SrRhGa₃(100) (space group I4mm, #107) (slab thickness = 6.5 Å) was studied in WC, where its calculated band gap equals 0.0 eV. ScFeAl₂(110) (space group P4/mmm, #123) (slab thickness = 6.2 Å) was studied in r²SCAN+rVV10, where its calculated band gap equals 0.0 eV.